Simulation summary

## [WO(C4H4O6)(OH)(H2O)] (solvent: water), square pyramidal, doublet, ligand bound by 1 alcohol O and 1 carboxyl O, protonated at alcohol O and carboxyl O; ligand, in any protonation state: L-tartrate
B3LYP-D4/C-PCM with 12 explicit outer waters results
mean bond length from W to the ligand's alcohol O: 1.965 Å
mean coordination bond length ⟨W–O(carboxyl)⟩: 2.043 Å
average W–O distance to the oxo ligands: 1.716 Å
mean bond length ⟨W–OH⟩: 1.966 Å
mean W–O(H2O) bond length: 2.044 Å
no. of H-bonds donated to outer H₂O: 4